{"formula": "FeB-type HfSi", "sg": "Pnma", "case": "neutral O interstitial, 32-atom cell", "xc": "DFT (PBEsol)", "near-Fermi-level density of states (DOS, window half-width ≈ 0.4 eV) [states/eV per atom]": 0.319}
{"formula": "iron diantimonide (FeSb₂)", "case": "(010) film, thickness ~13 Å, As replacing the outermost Sb atoms", "xc": "DFT (PBEsol)", "calculated band gap [eV]": 0.00}
{"formula": "CdSn5S6", "sg": "Pm", "case": "neutral Sn vacancy (site 4 of 5), 24-atom cell, from the pure elements", "xc": "r2SCAN+rVV10", "E_form [eV]": 1.47}
{"formula": "(010)-oriented Al₃PAsSb surface", "sg": "Imm2", "case": "6.2 Å thick film", "xc": "PBE+D3(BJ)", "remark": "doubtful: it includes the strain energy of another functional's geometry", "surface energy [J/m^2]": 0.95}
{"formula": "half-Heusler titanium nickel tin", "sg": "F4̄3m", "case": "neutral Ni monovacancy, 24-atom supercell", "xc": "DFT (PBE)", "average outward relaxation of the first-neighbor shell around the defect [Å]": -0.049, "max. displacement of host atoms [Å]": 0.081}
{"formula": "LaYTa₂O₈", "sg": "C2", "case": "neutral Y antisite on the Ta site (site 2 of 2), 24-atom supercell", "xc": "DFT (LDA)", "net spin magnetic moment per cell [μB]": 2, "max. atomic spin moment m_s [μB]": 0.386}
{"formula": "rutile TiO2", "sg": "P42/mnm", "case": "neutral Ti vacancy, 24-atom cell", "xc": "PBE0", "remark": "doubtful", "calculated largest spacing between adjacent energy levels near the Fermi level [eV]": 2.070, "experimental value": "undoped TiO2 (rutile, P42/mnm): band gap = 3.02 eV (indirect)"}
{"formula": "LaPd2Pt3", "sg": "Cmmm", "xc": "r2SCAN+SOC", "calculated band gap [eV]": 0.00}